Calculated properties

HISS run on Si-site vacancy close to the SiO₂/Si₀.₇₅Ge₀.₂₅(001) interface with relaxed Si₀.₇₅Ge₀.₂₅, 7.9 Å into the Si0.75Ge0.25 from interface 1, at a site bonded to 1 Ge + 3 Si (remark: one site in one model; the same calculation in HSE06 missed its lab check) finished: U_eff (q = +1) = 0.48 eV